Simulation summary

Formula, Space group, System, Method, Remark, Result
Cu2O(100) with 5.6 bridging OH/nm² (model of native copper oxide), -, "reaction Ru(tmm)(CO)3 → Ru(tmm)(CO)2* + CO (Ru(tmm)(CO)3 = tricarbonyl(trimethylenemethane)ruthenium) at a full inhibitor layer of butanethiol (bound by BuSH + OH* → C4H9S* + H2O; 5.6 per nm²), less one molecule per cell,, lateral cell area 1.43 nm², under 10 Pa of gas", transition-state theory on r2SCAN+rVV10, "not checked against measurements; from a constrained structure, not a true saddle; with estimated vibrations", Arrhenius parameter Ea for the rate constant from the adsorbed state at 250 °C 3.75 eV; log10(A / s⁻¹) for the reaction from the adsorbed state at 250 °C 12.4; log10 of the rate constant from the adsorbed state in s⁻¹ at 250 °C -23.8; log10 of the reaction probability per surface collision at 250 °C -37.2
wurtzite AlN with an Y cation site fraction of 8.33% and every dopant column along c fully occupied, -, fully relaxed Al44Y4N48 supercell, HSE06, -, piezoelectrically stiffened longitudinal sound velocity along the c axis 10.38 km s⁻¹
amorphous In-Ga-Zn-O (In:Ga:Zn = 4:2:3), -, "Ga atom (bonded to 4 O; 2.66 Å from the defect) at interstitial H (charge -1; as a hydroxyl; nearest metals Zn at 2.7 Å, Ga at 2.7 Å, Zn at 2.7 Å, In at 2.8 Å and In at 3.0 Å)", r2SCAN, "such values missed their lab check; a learned potential made the glass; metals trap two of the electrons, and in HSE06 such forms are almost never as stable as charge +1; includes a lasting rearrangement of the glass; the sign means little, as η is near 1", ⁷¹Ga NMR quadrupolar coupling parameter C_Q 22.9 MHz; electric-field-gradient (EFG) asymmetry η 0.90
gas-phase reaction Al(CH2CHCH2)(CH3)2 → Al(CH3)2 + CH2CHCH2, -, -, a collision-limit estimate on ωB97M(2)//PBE0-D3(BJ) with Lindemann falloff, not checked against measurements, decadic logarithm of the maximum rate coefficient in s⁻¹ at 300 °C in 100 Pa of N2 -7.9
the reaction Ru(EtCp)2(g) + 5/2 CH3OH(g) → Ru(s) + 7 C2H4(g) + 5/2 CO(g), -, -, RPBE//rev-vdW-DF2, "this method missed its lab check, putting depositions too far uphill", "electronic reaction energy ΔEr 4.56 eV; Gibbs reaction energy at 200 °C, all gases at 1 bar each -0.81 eV; Gibbs reaction energy at 300 °C, all gases at 1 bar each -1.80 eV; Gibbs reaction energy at 400 °C, all gases at 1 bar each -2.78 eV"
the gas-phase reaction ScCl2(hmds) → ScCl2 + hmds, -, hmds: bis(trimethylsilyl)amido, a collision-limit estimate on ωB97M-V//PBE0-D3(BJ), "not checked against measurements; unsure, as CCSD(T) disagrees", upper bound on log10(k∞/s⁻¹) at 200 °C -32.4; upper bound on log10(k∞/s⁻¹) at 300 °C -23.1; upper bound on log10(k∞/s⁻¹) at 400 °C -16.5
the gas-phase reaction [Sc(iPr)3]2 → 2 Sc(iPr)3, -, -, PBE0-D3(BJ), not checked against measurements, dissociation enthalpy at 298 K 191.6 kJ mol⁻¹; molar reaction entropy Δ_rS_m at 298 K and 1 bar 225 J/(mol K)
"bare, unpassivated (110) NiAl", -, "N atom (in C6H18N3Si; bonded to 2 C and Si, and to Al of the surface; one of 2 alike) of reacted SiH(NMe2)3 (split into C6H18N3Si (on Al and Ni) and H (on Ni)), surface coverage 1.08 nm⁻²", PBEsol ΔSCF on r2SCAN+rVV10 geometries, "its lab check passed, but had no case like this; other products may be lower; the hole is probably overscreened in this small cell", "EB(N 1s) (EF = 0, calibrated to one experimental line) 399.42 eV"
low-density a-InGaZnO4 model with ρ = 5.24 g·cm⁻³, -, "Zn atom (bonded to 4 O; 3.73 Å from the defect) at an O vacancy holding two H (charge 0; as two H on metals; the missing O was bonded to 2 In and 1 Ga; nearest metals Ga at 1.8 Å, In at 2.3 Å, In at 2.4 Å, Ga at 3.2 Å and Ga at 3.4 Å)", HSE06 on r2SCAN geometries, such values missed their lab check; a learned potential made the glass, C_Q (e²qQ/h) of ⁶⁷Zn 25.4 MHz
gas-phase dissociative electron attachment e⁻ + Ir(CO)(CNMe) → Ir(CNMe)⁻ + CO, -, CNMe: methyl isocyanide, B2GP-PLYP-D3(BJ)//ωB97X-D3(BJ), "not checked against measurements; includes a large, rough spin-orbit shift", thermodynamic threshold (T = 0 K) 1.24 eV
SiC, P63mc, "interstitial Na at the (5,3) triple Shockley stacking fault on the (0001) plane, 4H polytype, Zhdanov notation read toward the Si face, charge state +1, relative to its most stable bulk site on the lower-energy side of the polar fault", r2SCAN (VASP), not checked against measurements; uncertain by about 0.01 eV from the potential step across the fault, "site energy E_site for a position adjacent to 4 Si and 6 C, offset 4.7 Å from the middle of the fault toward the cation-polar face 1.984 eV; relative defect energy ΔE at a site neighbouring 4 C, 12.3 Å from the fault mid-plane on the anion-face side 1.393 eV; site energy E_site for a position adjacent to 4 Si and 6 C, offset 12.3 Å from the middle of the fault toward the cation-polar face 2.024 eV; site energy E_site for a position adjacent to 4 Si and 6 C, offset 12.9 Å from the middle of the fault toward the anion-polar face 1.773 eV; E_site (12.9 Å from the fault midplane toward the cation face, neighbors: 4 C) 1.645 eV"
otherwise pristine 2×1-reconstructed silicon (001) surface, -, "loss peak (mostly the symmetric Si-H stretch of SiH2 bonded to Ge and Si) in the infrared difference spectrum (after less before, reacting groups only, field normal to the surface, 20 cm-1 line width) of the step SiH2* → SiH* + H* (bridging neighbouring atoms of two dimers in one row (Si and Ge)), supercell cross-section 2.4 nm²", r2SCAN+rVV10, the product may have lower forms, harm. freq. 2154 cm⁻¹
amorphous In-Ga-Zn oxide (In:Ga:Zn = 2:1:2), -, "O atom (neighbours Ga at 1.86 Å (which has 4 O), Zn at 2.11 Å (4 O), Zn at 2.30 Å (5 O), In at 2.39 Å (6 O); 2.46 Å from the defect) at interstitial H (charge 0; as H on metal; nearest metals Zn at 1.7 Å, Ga at 2.0 Å, In at 2.9 Å, In at 3.0 Å and Ga at 3.2 Å)", HSE06 on r2SCAN geometries, a learned potential made the glass; the structure isn't a minimum in HSE06; this form is never the stable one in HSE06, site-projected s spin magnetisation (PAW sphere) 0.005 electrons; p contribution to the atom's net spin in its projector augmented-wave (PAW) sphere 0.149 electrons
monoclinic HfO2, P21/c, "pair made of a substitutional magnesium impurity at the hafnium site and an oxygen vacancy, defect charge +1, S = 1/2, O position (3 × Hf, d_avg = 2.08 Å), ~C1 point symmetry", PBEsol on HSE06 geometries, this charge is never the stable one, net unpaired spin on all hafnium atoms combined -0.02 electrons; net unpaired spin on all magnesium atoms combined 0.00 electrons; net unpaired spin on all oxygen atoms combined 1.03 electrons
α-cristobalite SiO2(101) slab terminated by 4.9 single Si–OH groups per nm² of surface, -, "etch step (*O)2(*S)SiF + CH3F(g) → (*O)2SiF2 + *S(CH3) (CH3F breaking the Si-S back bond; S in place of one of the site's O neighbours), supercell cross-section 1.63 nm²", HSE06-D3(BJ)//r2SCAN+rVV10, not checked against measurements, E_ads of the reactant (negative if bound) -0.37 eV; energy change on forming the product from the separated reactants at the most favourable site identified -0.54 eV
"Y- and Nb-codoped o-HfO2 (Pca2₁), Y at 12.5% and Nb at 12.5% of the cation sublattice", -, "stress-free cell, one SQS of composition Hf24Y4Nb4O64, uniform +P to -P reversal, polar ↔ spacer layers", r2SCAN+rVV10, not checked against measurements, "energy of the polarization-reversed state with respect to the starting state, for a fixed dopant arrangement -5.9 meV per formula unit; spontaneous polarisation along c, taken as half the switched charge 52.9 μC/cm²"